Simulation summary

Calculations on Ge3Si3N8 (space group Cc) (+1% biaxial strain in the (010) plane) with DFT-PBE yield a longest distance from Ge to its first shell of neighbours of 1.892 Å and a strain normal to the (010) plane of -0.686 %.
Calculations on ordered Ge$_{0.75}$Si$_{0.25}$ (space group C2/m, No. 12) (+1.6% isotropic strain within the (100) plane) with DFT-PBEsol yield a longest distance from Ge to its first shell of neighbours of 2.493 Å and a strain normal to the (100) plane of -0.632 %.